DFT results

With HSE06+D3(BJ), we obtain for HfSn2Se6 (R-3) (under 2 GPa) a calculated VBM–CBM gap of 0.50 eV. With HSE06, we obtain for TaTi3CN3 (P4mm) a calculated VBM–CBM gap of 0.00 eV.